{"formula": "Lu₂Sc₂S₄BrCl₃", "sg": "Fmm2", "xc": "r2SCAN meta-GGA", "remark": "doubtful: it includes the strain energy of another functional's geometry", "energy of mixing from LuScS2Br2 and LuScS2Cl2 in the Pmm2 structure [meV/atom]": 2.701}